DFT results

With r²SCAN, we obtain for olivine-type NaLuGeO4 an εs of 8.3.
Calculations on calcite-type GaBO3 with r²SCAN yield an εs of 9.9.
As measured, RbCl (Fm-3m) has a static permittivity of 5 (at 2 MHz). Calculations on rock-salt RbCl in Fm-3m, cubic with r2SCAN and r2SCAN+rVV10 yield an εs of 4.6.
With r2SCAN+U+rVV10 and HSE06, we obtain for nchwaningite (Mn2SiO3(OH)2·H2O) an εs of 7.5.
Calculations on Mn4SiO4(TeO3)Cl2 in P21/m, monoclinic with r2SCAN+U+rVV10 and HSE06 yield an εs of 11.9.
With r²SCAN, we obtain for ZrNF in R-3m, rhombohedral an εs of 21.4.
Calculations on NiGa2O4 in Imma, orthorhombic with r2SCAN+U and HSE06 yield an εs of 9.9.
Calculations on Na14Cd2O9 in P-3, trigonal with r²SCAN yield an εs of 7.3.
With r²SCAN, we obtain for K3ZnH5 in I4/mcm, tetragonal an εs of 7.8.
Calculations on TaIrSe4 in Cm, monoclinic with r2SCAN and r2SCAN+rVV10 yield an εs of 18.0.
Calculations on Na2Tm2B2TeO10 in P21/c, monoclinic with r²SCAN yield an εs of 9.5.
With r²SCAN, we obtain for MgNb4O10 in P1, triclinic an εs of 28.5.
With r²SCAN, we obtain for ScAl(BO3)2 in R-3, rhombohedral an εs of 10.9.
Calculations on La3FeInS7 in P63, hexagonal with r2SCAN and HSE06 yield an εs of 17.6.
With r²SCAN, we obtain for Sr4HfO6 in R-3c, rhombohedral an εs of 18.6.
Calculations on Ba2Ag(PO4)2 in C2/m, monoclinic with r2SCAN and HSE06 yield an εs of 7.1.
Calculations on WO2F2 in Cmcm, orthorhombic with r2SCAN and r2SCAN+rVV10 yield an εs of 8.6.
With r²SCAN, we obtain for SrLaTa2O3N3 in P1, triclinic an εs of 103.0.
With r2SCAN+U and HSE06, we obtain for Li3UO4 in I4/mmm, tetragonal an εs of 20.1.
With r²SCAN, we obtain for Nd3Si2O8Cl in C2/c, monoclinic an εs of 12.3.
With r2SCAN and r2SCAN+rVV10, we obtain for BaAl2Cl8 in P2/c, monoclinic an εs of 5.0.
With r2SCAN and HSE06, we obtain for GaRuF6 in R-3, rhombohedral an εs of 5.4.
Calculations on Y2O2Te in I4/mmm, tetragonal with r²SCAN yield an εs of 23.2.
With r2SCAN and r2SCAN+rVV10, we obtain for Ca5GeSe6 in C2/m, monoclinic an εs of 28.9.
With r²SCAN, we obtain for BaHo2PdO5 in P4/mbm an εs of 22.8.
As measured, WO3 (P21/c) has a static permittivity of 300. With r²SCAN, we obtain for WO3 in P212121, orthorhombic an εs of 34.8.
With r2SCAN and r2SCAN+rVV10, we obtain for defect chalcopyrite CdIn2Se4 in I-4 an εs of 10.1.
With r2SCAN and r2SCAN+rVV10, we obtain for BaAl4Se7 in Pc an εs of 12.3.
With r2SCAN and r2SCAN+rVV10, we obtain for C2H9N4NaO3S in P-1 an εs of 4.2.
With r2SCAN+U and HSE06, we obtain for Co2TeO3 in C2/c an εs of 15.4.
With r2SCAN and r2SCAN+rVV10, we obtain for Cs2AgI3 in Pnma, orthorhombic an εs of 5.4.
As measured, BaSn(BO3)2 (R-3) has a static permittivity of 8.5 (low-temperature cofired ceramic). With r²SCAN, we obtain for dolomite-type BaSn(BO3)2 an εs of 10.1.